Simulation summary

Q: What does HISS give for a Ge dangling bond (backed by two O and one Ge) with P in place of the Ge near the interface of GeO2 on Ge(001) (model 2) (in the amorphous GeO2, 1.2 Å away from interface 1) (remark: one site in one model; one charge is only metastable; the defect moves or rebonds away from this site; its depth differs with its charge; the same calculation in HSE06 missed its lab check)?
A: The Fermi energy relative to the Ge VBM at which charge states +1 and 0 are equally stable is -0.04 eV.